Calculated properties

Compound & Symmetry & Case & Functional & Remark & log₁₀ σ_ion of Cu (value or upper limit, 600 K, perfect crystal, uMLIP-MD) [S/cm] \\
\hline
potassium copper sulfide KCu5S3 & Pmma, orthorhombic & element: Cu, temperature: 600, vacancies: 0 & PET-MAD, by classical dynamics & an upper limit & -1.73 \\